* the gas-phase dissociation ReCl5⁻ → ReCl4⁻ + Cl: ωB97M-V//ωB97X-D3(BJ) (remark: not checked against measurements; far from the other functionals) energy change on dissociation at 0 K 2.95 eV
* Co(SiCl$_{3}$)(CO)⁻(g) → Co(CO)(g) + SiCl$_{3}$⁻(g): ωB97M-V//ωB97X-D3(BJ) (remark: not checked against measurements; spin-contaminated) energy change on dissociation at 0 K 2.12 eV
* reaction RhBr$_{4}$⁺(g) → RhBr$_{3}$(g) + Br⁺(g): ωB97M-V//ωB97X-D3(BJ) (remark: not checked against measurements; a ground state's spin is unsure) energy change on dissociation at 0 K 3.71 eV
* gas-phase dissociation SiH3Me⁺ → SiH3⁺ + CH3: ωB97M-V//ωB97X-D3(BJ) (remark: not checked against measurements) energy change on dissociation at 0 K 1.37 eV
* gas-phase dissociation MoPhCl5⁻ → MoPhCl4 + Cl⁻: ωB97M-V//ωB97X-D3(BJ) (remark: not checked against measurements; far from the other functionals) energy change on dissociation at 0 K 1.98 eV
* the gas-phase dissociation TeMe(SiH3)⁺ → TeMe⁺ + SiH3: ωB97M-V//ωB97X-D3(BJ) (remark: not checked against measurements) energy change on dissociation at 0 K 2.97 eV
* the gas-phase dissociation Ru(allyl)⁺ → Ru + allyl⁺: ωB97M-V//ωB97X-D3(BJ) (remark: not checked against measurements; an atom's spin-orbit lowering may be too small) energy change on dissociation at 0 K 4.30 eV
* gas-phase dissociation SiMe2(OH)⁻ → SiMe2 + OH⁻: ωB97M-V//ωB97X-D3(BJ) (remark: not checked against measurements) energy change on dissociation at 0 K 3.47 eV